pristine Cu(111), reaction imidazole → N2C3H3* + H* (by N-H scission), surface cell area 0.88 nm² by r2SCAN+rVV10 (remark: not checked against measurements) -> reaction energy from the separated reactants to the adsorbed products, with the surface annealed -0.72 eV